Simulation summary

crystal & system & theory & remark & mean ICOHP of the intact back bonds to Ga, In before the modification (surface O bonded to 1 H of the added atoms) [eV] & mean ICOHP of the intact back bonds to Ga, In after the modification (surface O bonded to 1 H of the added atoms) [eV] \\
\hline
amorphous InGaZnO₄ with 1.7 HCl nm⁻² adsorbed on the clean surface & 1.16 nm² cell & r2SCAN+rVV10 & a rebuilt layer, which a real surface needn't reach; from a provisional projection; one patch of a glass that a learned potential made & -6.54 & -5.48 \\